{"formula": "GaAlTe3", "sg": "Cc, #9", "case": "substitutional silicon on the gallium site", "xc": "HSE", "(+1/-1) charge transition level above the VBM [eV]": 1.11, "(+1/-1) charge transition level below the CBM [eV]": 0.29}
{"formula": "C18H32CdN6O8", "sg": "C2, #5", "case": "substitutional fluorine on the oxygen site, Wyckoff site 4c, atomic coordinates 0.07, 0.29, 0.31", "xc": "r2SCAN+rVV10 with HSE06 band edges", "(+1/0) charge transition level above the VBM [eV]": 3.29, "(+1/0) charge transition level below the CBM [eV]": 2.99, "(0/-1) charge transition level above the VBM [eV]": 4.84, "(0/-1) charge transition level below the CBM [eV]": 1.45}
{"formula": "molybdenum sulfide selenide", "sg": "P-3m1, #164", "case": "substitutional fluorine on the selenium site", "xc": "DD-RSH-CAM", "(+1/0) charge transition level above the VBM [eV]": 0.31, "(+1/0) charge transition level below the CBM [eV]": 0.93}
{"formula": "Ag2In2Se3S", "sg": "C2, #5", "case": "indium vacancy", "xc": "r2SCAN+rVV10 with HSE06 band edges", "remark": "further charges may be stable", "(-1/-3) charge transition level above the VBM [eV]": 1.06, "(-1/-3) charge transition level below the CBM [eV]": 0.11}